At the G0W0@ωB97X-D3(BJ)//ωB97X-D3(BJ) level, gaseous ZnH(hmds) (name: (bis(trimethylsilyl)amido)hydridozinc) (remark: not checked against measurements) shows an EB of occupied level 20 (numbered from the HOMO, degenerate levels grouped) of 22.5 eV, an EB of occupied level 21 (numbered from the HOMO, degenerate levels grouped) of 22.8 eV and an EB of occupied level 22 (numbered from the HOMO, degenerate levels grouped) of 24.6 eV.

At the rev-vdW-DF2 level, SiFI₂* → SiFI* + I* on the Ni/Si-terminated NiSi(010) surface (lattice parameters b < a < c) (remark: this method missed its lab check) shows an ETS − EIS, with the adsorbed reactant as initial state of 0.09 eV.

At the HSE06 at r²SCAN's lattice level, a boron self-interstitial (Bᵢ) in BN (F-43m) (charge +1, D2d symmetry, local vibrational mode: the 2nd highest of 2, degenerate) shows a harmonic vibrational frequency of 1422 1/cm.

According to optB88-vdW//rev-vdW-DF2, the reaction Rh(cyclo[C(CHCH3)CHCHCHCH])* → Rh* + cyclo[C(CHCH3)CHCHCHCH]* on Rh(100) (remark: the same calculation in rev-vdW-DF2 missed its lab check; an adsorbate's ring lies on the surface, and has nearly left its metal; DFT didn't follow the whole path) has an ETS − EIS, with the adsorbed reactant as initial state of 0.61 eV.